Computed values

HSE06 run on Cd3HgS2Se2 (space group R3m), biaxially strained by +0.8% in the (11-20) plane finished: computed band gap = 1.11 eV
HSE06 run on Fe3Ga2Si4 (space group Cmcm) finished: density of states within about 0.4 eV of the Fermi level = 0.144 states/eV per atom
r²SCAN run on Fe2NiSn3 (space group Cmmm) finished: longitudinal speed of sound in a polycrystal = 3.956 km/s, transverse speed of sound in a polycrystal = 1.993 km/s, elastic Debye temperature = 253.5 K
PBEsol run on Sr2MnReO6 (space group Fm-3m), under 8 GPa (remark: doubtful) finished: density of states within about 0.2 eV of the Fermi level = 0.296 states/eV per atom, spin polarisation near the Fermi level = -4.76 %, largest spin moment on one atom = 2.503 μB